formula & symmetry & case & method & remark & isotropic hyperfine coupling constant of ¹⁷⁷Hf [MHz] & axial part (A∥ − A$_{iso}$)/2 of the ¹⁷⁷Hf hyperfine tensor [MHz] \\
\hline
polar orthorhombic hafnia & Pca2$_{1}$ & Y-Zr pair (Y$_\text{Hf}$–Zr$_\text{Hf}$), charge 0, spin 1/2, about C1 symmetry, nucleus: Hf with 7 O at 2.02 to 2.22 Å, 2.2 Å from the atom with the most spin & DD-PBE0 on HSE06 geometries & the electron may be partly the host's own; the isotropic part lacks core polarization & -21.5 & -0.73 \\
ordered Hf$_{0.5}$Zr$_{0.5}$O$_{2}$ & Pc & La-W pair (La$_\text{Hf}$–W$_\text{Hf}$), polar orthorhombic phase, Hf and Zr in alternate (001) planes, charge -1, spin 1, about C1 symmetry, nucleus: Hf with 7 O at 2.04 to 2.24 Å, 3.46 Å from the atom with the most spin & r2SCAN on HSE06 geometries & hardly checked against measurements for such a metal; the isotropic part lacks core polarization & 6.99 & 0.28 \\